Calculated properties

r2SCAN+rVV10 run on short-circuited Ta(110)/wurtzite Ga0.67Sc0.33N(0001)/Ta(110) capacitor, 8 cation planes thick, ordered alloy with zigzag chains of the rarer cation, bcc Ta strained to fit the film, single domain, at the interface that the polarization points away from (remark: not checked against measurements; the electrode is strained by up to 6.4%; an interface reacted) finished: 2D density of N(film)···Ta(electrode) close contacts = 34.1 per nm², closest N(film)···Ta(electrode) contact = 2.00 Å, average N–Ta contact length (N in the film, Ta in the electrode) = 2.17 Å, 2D density of Ga(film)···Ta(electrode) close contacts = 22.3 per nm², closest Ga(film)···Ta(electrode) contact = 2.65 Å, average Ga–Ta contact length (Ga in the film, Ta in the electrode) = 2.93 Å